Al3NiPt (P3m1) was studied in GGA-PBEsol, where its bulk modulus B_0 equals 151 GPa.